First-principles data

HSE06 gives orthorhombic Mn3GeO4 (No. 31) a calculated least direct gap of 2.67 eV. HSE06 predicts that orthorhombic CaPdO3 (No. 63) has a calculated least direct gap of 2.51 eV and a calculated band gap with spin-orbit coupling of 2.50 eV.